Calculated properties

YSc2N3 [I4/mmm, tetragonal] / GGA-PBEsol / elastic constant C44: 145.8 GPa / Poisson's ratio (Hill average): 0.197 / longitudinal speed of sound in a polycrystal: 8.800 km/s / transverse speed of sound in a polycrystal: 5.408 km/s / elastic Debye temperature: 769.3 K